DFT results

When RbAgMn2Br6 (space group C2/c) is calculated with r2SCAN+U+rVV10, the field gradient Vzz (Mn) is 1.58 ×10²¹ V/m², the field gradient's asymmetry (Mn) is 0.74, the quadrupole coupling size (Mn) is 12.6 MHz and the highest NQR line (Mn) is 3.48 MHz.
We ran r²SCAN on Zr3Rh2Ga4 (space group P-6) and found that its calculated band gap is 0.00 eV.
When RbPdF4 (space group C2/c) is calculated with r²SCAN, the nearest neighbours (Pd–F) is 1.93 Å and the nearest neighbours (Rb–F) is 2.81 Å.
We ran r²SCAN on CuScZrSe4 (space group Imma) and found that its mean Bader basin volume (Cu) is 15.6 Å³, its mean Bader basin volume (Sc) is 10.7 Å³, its mean Bader basin volume (Zr) is 13.5 Å³ and its mean Bader basin volume (Se) is 30.8 Å³.
We ran r²SCAN on Pd2CuSb (space group Fm-3m) and found that its absorption of a small sphere in water (400 to 700 nm) is 22 μm²/μm³ and its absorption of a small sphere in water (700 to 1350 nm) is 8.2 μm²/μm³.
We ran HSE on TlRu2O8 (space group C2/m) and found that its calculated band gap is 0.00 eV.
We ran r2SCAN+U on Cu3Ni(OH)6Cl2 (space group R-3m) and found that its electrons per atom (filled shells, Cu 3d) is 9.2, its band centre from the valence band top (filled shells, Cu 3d) is -3.32 eV, its electrons per atom (filled shells, Ni 3d) is 8.2, its band centre from the valence band top (filled shells, Ni 3d) is -2.26 eV, its electrons per atom (filled shells, O 2p) is 5.1 and its band centre from the valence band top (filled shells, O 2p) is -3.80 eV.
We ran r2SCAN+U on RbCe2Br7 (space group Cmmm) and found that its electrons per atom (filled shells, Rb 4p) is 6.0, its band centre from the valence band top (filled shells, Rb 4p) is -10.71 eV, its electrons per atom (filled shells, Ce 5d) is 1.6, its electrons per atom (filled shells, Ce 4f) is 1.2, its band centre from the valence band top (filled shells, Ce 4f) is -0.17 eV and its electrons per atom (filled shells, Br 4p) is 5.4.
We ran r²SCAN on L12 ScAl3 (space group Pm-3m) and found that its elastic constant (C11) is 198 GPa, its elastic constant (C12) is 42.4 GPa and its elastic constant (C44) is 81.1 GPa.
When La2Ni4ZnSb3 (space group P-4m2) is calculated with r²SCAN, the unscreened plasma energy of free electrons is 3.61 eV, the least unscreened plasma energy over polarisations is 2.80 eV, the lowest plasmon is 14.71 eV, the sunlight absorbed by an opaque piece is 49 %, the daylight through a 10 nm film is 32 % and the width of hyperbolic range is 0.00 eV.
When Zr2Ni2As3 (space group C2/m) is calculated with r²SCAN, the absorption of a small sphere in water (400 to 700 nm) is 14 μm²/μm³ and the absorption of a small sphere in water (700 to 1350 nm) is 5.6 μm²/μm³.
We ran r2SCAN shifted to the HSE06 gap on YTh3O8 (space group C2/m) and found that its refractive index at 589 nm (along b) is 2.22, its refractive index at 589 nm (at 22° from c) is 2.35 and its refractive index at 589 nm (at 34° from a) is 3.92.